First-principles data

Task: estimate the r2SCAN+rVV10 result for lanthanum vanadium antimonide (La₂V₅Sb₃) (Cmcm) (remark: the magnetic order is undecided).
Answer: largest atomic moment 2.36 μB, magnetisation 0.00 T and size of the spin polarisation at Fermi level 0.00 %

Task: estimate the r2SCAN+U result for lutetium manganese molybdenum oxide (LuMnMoO₄) (Imma).
Answer: largest atomic moment 4.09 μB, magnetisation 0.00 T and lead of parallel spins over the best other order -76.2 meV per magnetic atom